DFT results

## monoclinic CdSnO2 (P21/m), at p = 3 GPa
PBE+D3(BJ) results
longest Cd bond length in the first coordination shell: 2.406 Å
volume strain ε_V: -4.689 %

## Cd4ZnTe5 (Imm2)
DFT-PBE results
longest Cd bond length in the first coordination shell: 2.866 Å

## monoclinic Cd4SSeTe2 (Pm), at p = 2 GPa
DFT-PBE results
longest Cd bond length in the first coordination shell: 2.822 Å
volume strain ε_V: -4.313 %

## monoclinic CdPTe3 (C2/m), (001) in-plane biaxial strain of +1.2%
PBE+D3(BJ) results
longest Cd bond length in the first coordination shell: 3.031 Å
strain perpendicular to the (001) plane: -0.604 %